GGA-PBEsol gives the (100) VTa5C6 surface (C2/m, monoclinic) (19.8 Å film) (remark: doubtful: it includes the strain energy of another functional's geometry) a surface energy σ of 1.52 J m⁻².
GGA-PBE gives the (110) NbC surface (F-43m, cubic) (5.1 Å film) a surface energy σ of 1.93 J m⁻². Measurements on NbC (Fm-3m) find a mean surface energy of 2.35 J/m².
PET-OMAD-S (machine-learned potential) gives the (110) Al3Cu2Ag surface (P2/m, monoclinic) (9.5 Å film) a surface energy σ of 1.05 J m⁻².
GGA-PBE predicts that the (100) surface of Sn2SSe (Pmn21) (4.1 Å film) has a surface energy σ of 0.19 J m⁻².
GGA-PBEsol gives the (010) Al2GaAs3 surface (Imm2, orthorhombic) (6.0 Å film) a surface energy σ of 0.88 J m⁻².
GGA-PBE predicts that the (010) Pt2GeSi surface (Pmn21, orthorhombic) (11.6 Å film) has a surface energy σ of 1.13 J m⁻².
vdW-DF-cx predicts that the (100) surface of NaZnAs (P4/nmm) (6.2 Å film) (remark: doubtful: it includes the strain energy of another functional's geometry) has a surface energy σ of 0.78 J m⁻².
r²SCAN gives the (010) Li4Cl3Br surface (C2/m, monoclinic) (7.3 Å film) (remark: doubtful: it includes the strain energy of another functional's geometry) a surface energy σ of 0.33 J m⁻².
GGA-PBE gives the (100) Al2NiCo surface (I4/mmm, tetragonal) (4.1 Å film) a surface energy σ of 1.86 J m⁻².
GGA-PBEsol gives the (11-20) surface of wurtzite CdTe (P63mc) (13.8 Å film) a surface energy σ of 0.24 J m⁻².
LDA gives the (010) surface of PtNiSi2 (Pmc21) (17.6 Å film) a surface energy σ of 2.62 J m⁻².
PBEsol+D3(BJ) predicts that the (11-20) surface of HgGeNAs (P3m1) (7.7 Å film) (remark: doubtful: it includes the strain energy of another functional's geometry) has a surface energy σ of 0.74 J m⁻².